Calculated properties

NaLiBe2As2 in P4/nmm, temperature: 300 by Boltzmann equation in PET-MAD, on a structure that the potential relaxed and DFT didn't → coherence fraction κ_C/κ_L at 300 K (MLIP, BTE) 3.32 %, four-phonon scattering rate normalized to the total rate for heat-carrying phonons at 300 K (BTE with MLP force constants) 9.7 %, MFP below which phonons contribute 50% of κ_lat at 300 K (ML potential, BTE) 15.3 nm, a-axis lattice thermal conductivity at 300 K (BTE, machine-learned potential) 8.41 W/(m·K), lattice thermal conductivity along the b axis at 300 K from the Boltzmann transport equation with a machine-learning potential 8.41 W/(m·K), MLIP-based BTE lattice thermal conductivity along c at 300 K 2.11 W/(m·K)
CsBaYWO6 in F-43m, temperature: 300 by Boltzmann equation in PET-MAD, on a structure that the potential relaxed and DFT didn't → coherence fraction κ_C/κ_L at 300 K (MLIP, BTE) 7.38 %, four-phonon scattering rate normalized to the total rate for heat-carrying phonons at 300 K (BTE with MLP force constants) 11.7 %, MFP below which phonons contribute 50% of κ_lat at 300 K (ML potential, BTE) 14.1 nm, a-axis lattice thermal conductivity at 300 K (BTE, machine-learned potential) 3.20 W/(m·K), lattice thermal conductivity along the b axis at 300 K from the Boltzmann transport equation with a machine-learning potential 3.20 W/(m·K), MLIP-based BTE lattice thermal conductivity along c at 300 K 3.20 W/(m·K)
SiO2 in R-3c, temperature: 300 by Boltzmann equation in PET-MAD, on a structure that the potential relaxed and DFT didn't → coherence fraction κ_C/κ_L at 300 K (MLIP, BTE) 5.00 %, four-phonon scattering rate normalized to the total rate for heat-carrying phonons at 300 K (BTE with MLP force constants) 4.0 %, MFP below which phonons contribute 50% of κ_lat at 300 K (ML potential, BTE) 160.3 nm, a-axis lattice thermal conductivity at 300 K (BTE, machine-learned potential) 17.85 W/(m·K), lattice thermal conductivity along the b axis at 300 K from the Boltzmann transport equation with a machine-learning potential 17.85 W/(m·K), MLIP-based BTE lattice thermal conductivity along c at 300 K 21.31 W/(m·K); vs observed: SiO2 (phase not stated): thermal conductivity 10.7 W/(m K) (along c, crystalline); SiO2 (quartz, P3121): thermal conductivity 0.0621 W/(cm K) (single crystal, in the basal plane, 300 K, recommended values, high purity)
CdSnAs2 in I-42d, temperature: 300, grain: 50 by Boltzmann equation in PET-MAD, on a structure that the potential relaxed and DFT didn't → coherence fraction κ_C/κ_L at 300 K (MLIP, BTE) 1.29 %, four-phonon scattering rate normalized to the total rate for heat-carrying phonons at 300 K (BTE with MLP force constants) 16.2 %, MFP below which phonons contribute 50% of κ_lat at 300 K (ML potential, BTE) 278.3 nm, a-axis lattice thermal conductivity at 300 K (BTE, machine-learned potential) 10.10 W/(m·K), lattice thermal conductivity along the b axis at 300 K from the Boltzmann transport equation with a machine-learning potential 10.10 W/(m·K), MLIP-based BTE lattice thermal conductivity along c at 300 K 10.29 W/(m·K); vs observed: thermal conductivity 4 W/(m K) (chalcopyrite, 300 K)
NiB4O7 in Cmcm, temperature: 300 by Boltzmann equation in PET-OMat, on a structure that the potential relaxed and DFT didn't → coherence fraction κ_C/κ_L at 300 K (MLIP, BTE) 2.34 %, four-phonon scattering rate normalized to the total rate for heat-carrying phonons at 300 K (BTE with MLP force constants) 2.1 %, MFP below which phonons contribute 50% of κ_lat at 300 K (ML potential, BTE) 101.3 nm, a-axis lattice thermal conductivity at 300 K (BTE, machine-learned potential) 25.59 W/(m·K), lattice thermal conductivity along the b axis at 300 K from the Boltzmann transport equation with a machine-learning potential 26.12 W/(m·K), MLIP-based BTE lattice thermal conductivity along c at 300 K 27.34 W/(m·K)
ordered MgSe0.5S0.5 in R-3m, temperature: 300 by Boltzmann equation in PET-MAD, on a structure that the potential relaxed and DFT didn't → coherence fraction κ_C/κ_L at 300 K (MLIP, BTE) 4.31 %, four-phonon scattering rate normalized to the total rate for heat-carrying phonons at 300 K (BTE with MLP force constants) 11.6 %, MFP below which phonons contribute 50% of κ_lat at 300 K (ML potential, BTE) 13.7 nm, a-axis lattice thermal conductivity at 300 K (BTE, machine-learned potential) 5.07 W/(m·K), lattice thermal conductivity along the b axis at 300 K from the Boltzmann transport equation with a machine-learning potential 5.07 W/(m·K), MLIP-based BTE lattice thermal conductivity along c at 300 K 5.14 W/(m·K)